First-principles data

Ba2CuTeO6 [I4/mmm, No. 139]
functional: DFT-r2SCAN
formation energy per atom: -2.00 eV per atom

ScRh3C [Pm-3m, No. 221]
functional: DFT-r2SCAN
quasi-static Q_LSPR (−ε_1/ε_2) at 450 nm: 0.00
450 nm reflectivity: 51 %
reflectivity difference ΔR between polarisations at λ = 450 nm: 0 points

BaTiSi3O9 [P63, No. 173]
functional: r2SCAN+rVV10
crystallographic density D_x: 3.51 g/cm^3
energy relative to competing phases: 41 meV atom⁻¹
cohesive energy (E_coh): 6.58 eV per atom
experimental value: BaTiSi3O9 (benitoite, P-6c2): density = 3.6 g/cm³ (from specific gravity)

Sr2PtGaGe2 [P-6m2, No. 187]
functional: DFT-PBEsol
crystallographic density D_x: 6.72 g/cm^3
density of states at the Fermi level: 0.30 per eV per atom

CsNaPb2Te3 [R3m]
functional: DFT-r2SCAN
computed minimum direct energy gap: 1.78 eV

CaSn4 [Cmmm, No. 65]
functional: r2SCAN, for the best-conducting or the mean polarisation
first plasmon energy E_p (best-conducting or mean polarisation): 13.65 eV

CsAgBr2 [Cmcm, No. 63]
functional: r2SCAN+rVV10
formation energy per atom: -1.25 eV per atom

TmPtOS2Cl [P-3m1, No. 164]
functional: DFT-HSE06
remark: 4f levels left out
computed minimum direct energy gap: 1.56 eV

Cs2LaCuBr6 [Fm-3m]
functional: DFT-r2SCAN
formation energy per atom: -1.80 eV per atom

MgIn2 [P4/mmm, No. 123]
functional: DFT-r2SCAN
mean atomic volume: 23.7 A^3/atom

CaIn2P2 [P63/mmc], gap: HSE06, wavelength: 589, thickness: 500
functional: r2SCAN with independent particles and HSE06's gap, where absorption reaches 1 per μm
remark: by direct transitions alone, 0.38 eV above the indirect gap
optical absorption edge taken at α = 1 μm⁻¹: 1.50 eV

LuNi2In7 [I4/mmm, No. 139]
functional: r2SCAN, for the best-conducting or the mean polarisation
first plasmon energy E_p (best-conducting or mean polarisation): 12.43 eV

KSmTe2 [R-3m, No. 166]
functional: DD-RSH-CAM
remark: 4f levels left out
computed excess of the smallest direct bandgap over the fundamental bandgap at the DD-RSH-CAM level: 0.92 eV

ScVGeH [I4/mmm, No. 139]
functional: r2SCAN, harmonic
lowest Γ-point optical phonon frequency (r2SCAN, negative if imaginary): 158 cm⁻¹
max. phonon frequency at q = 0 (r2SCAN, without NAC): 1045 cm⁻¹
minimum r2SCAN phonon frequency at cell-doubling zone-boundary points (negative if imaginary): 36 cm⁻¹
r²SCAN minimum phonon frequency (negative if imaginary, otherwise set to 0): 0 cm⁻¹
maximum phonon energy ħω_max (r²SCAN): 1045 cm⁻¹
mode-averaged phonon frequency ω_avg from the r2SCAN meta-GGA: 408 cm⁻¹

B2 ZrRu [Pm-3m, No. 221]
functional: DFT-r2SCAN
ω_log (r2SCAN): 20.8 meV
λ_ep⟨(ħω)²⟩ with the r²SCAN functional: 77 meV²

K2RuPbH6 [Fm-3m, No. 225]
functional: G₀W₀@r2SCAN (with r2SCAN's spin-orbit coupling added)
computed spin-orbit-corrected G0W0 minimum direct gap: 1.15 eV
lowest direct bandgap relative to the fundamental bandgap (one-shot GW with spin-orbit interaction): 0.07 eV